First-principles data

Crystal, Space group, System, Method, Remark, Energy relative to the ferromagnetic start [meV per Mn atom]
Na2MnF6, "P-31m, no. 162", "AFM, alternating (11-20) planes", DFT-LDA, doubtful: it includes the strain energy of another functional's geometry, 0.24